Simulation summary

formula	space group	method	shear modulus [GPa]	modulus of elasticity in tension [GPa]	lab value
TiNi3Al2	P-3m1, No. 164	DFT-r2SCAN	82	213	-
PrPd2Ga	Pnma, No. 62	DFT-r2SCAN	34	92	-
Th4AlGe	I422	r2SCAN+rVV10	35	92	-
LiGaGe	P63mc, No. 186	r2SCAN+rVV10	48	116	-
Ho11Ni4Al9	Cmmm	DFT-r2SCAN	46	115	-
MgGa2GeN4	I-42m, No. 121	DFT-r2SCAN	101	254	-
CsMoBr6	R-3m, No. 166	r2SCAN+U+rVV10	8	20	-
CuBC4N4	P-43m, No. 215	r2SCAN+rVV10	6	18	-
Cd4O3(OH)2	P-3m1, No. 164	r2SCAN+D4	39	102	-
Sr7Mn7O20	P2/m, No. 10	r2SCAN+U	109	267	-
CaCd2Se2S	Cmc21, No. 36	r2SCAN+rVV10	9	26	-
PdP4	P21/c, No. 14	DFT-r2SCAN	38	100	-
YbRu	Pm-3m, No. 221	DFT-r2SCAN	48	127	-
MgZnGa2	Pnma	DFT-r2SCAN	27	72	-
AlTi4N3	P63/mmc, No. 194	DFT-r2SCAN	163.8	391	shear modulus 127 GPa (polycrystal, less than 1 vol% TiN), Young's modulus 310 GPa (polycrystal, under 1 vol% TiN)
Ho2Pd6Be	Fm-3m, No. 225	DFT-r2SCAN	29	82	-
In2Te2S	Imm2, No. 44	DFT-r2SCAN	12	30	-
Sc2Zr2Co2In5	Pbam, No. 55	DFT-r2SCAN	41	107	-
Zr3Ni4As4	Immm	DFT-r2SCAN	67	175	-
CdGeO3 ilmenite	R-3, No. 148	DFT-r2SCAN	61	163	-
Ag3PTe4	Pmn21, No. 31	r2SCAN+rVV10	12	33	-
Rh2Ge	Pnma, No. 62	DFT-r2SCAN	75	202	-
CoNi4H	R-3m, No. 166	DFT-r2SCAN	95	250	-
In3O4	Fd-3m, No. 227	DFT-r2SCAN	36	100	-
Hg2CdO2(SO4)	P-1, No. 2	r2SCAN+rVV10	16	45	-
Y3CoO6	Cmc21, No. 36	r2SCAN+U	59	156	-
ordered Mg0.8Zn0.2Se	R3m, No. 160	DFT-r2SCAN	19	51	-
Sr2Nb5O9	P4/mmm	DFT-PBEsol	105	267	-
MnP-type NiSi	Pnma, No. 62	DFT-r2SCAN	92	236	NiSi (Pnma): Young's modulus 132 GPa (average for polycrystalline thin film)
Co3In2O8	C2/m, No. 12	DFT-r2SCAN	76	203	-
Hf3Rh	I-42m, No. 121	DFT-PBEsol	26	73	-
BeCdSi2P4	I-4, No. 82	r2SCAN+rVV10	56	139	-